Q: What does r2SCAN+D3(BJ) give for C2 N2 O3 (space group #62)?
A: The volume is 13.8 Å³ per atom.

Q: What does MACE-MPA-0 (machine-learned potential) give for Fe1 Hf1 O9 Ru1 Sr3 (space group #156)?
A: The volume is 13.1 Å³ per atom.

Q: What does PBEsol give for Sc3Mn2PtGe3 (space group Amm2) (spins ferromagnetic)?
A: The volume is 16.0 Å³ per atom.

Task: estimate the PBEsol result for Cr1 Mn1 O6 Sn1 (space group #149).
Answer: volume 10.1 Å³ per atom